Calculated properties

compound  method  remark  result
missing oxygen atom in amorphous In-Ga-Zn oxide with In, Ga and Zn in the atomic ratio 10:1:1  DD-PBE0  a learned potential made the glass; not checked against measurements  σ over sites of the lowest single-hop barrier for vacancy migration, charge +2 0.29 eV
V_O+H complex in a-InSnO with In:Sn = 5:1  DD-PBE0  a learned potential made the glass; not checked against measurements; in r2SCAN it would probably ionise first at most sites  std. dev. of the lowest single-hop energy barrier over sites, H migration among metal sites, charge state +1 0.55 eV
chlorine substituting for oxygen in amorphous gallium zinc oxide with Ga:Zn = 2:1  r2SCAN  a learned potential made the glass; not checked against measurements; a lower hop is often missed; one hop doesn't show how mobile it is  σ_site of the lowest single-jump barrier for Cl migration, charge +1 0.84 eV
interstitial Cl in amorphous In-Zn oxide (In:Zn = 2:1)  r2SCAN  a learned potential made the glass; not checked against measurements; a lower hop is often missed; one hop doesn't show how mobile it is  σ_site of the lowest single-jump barrier for Cl migration, charge -1 0.84 eV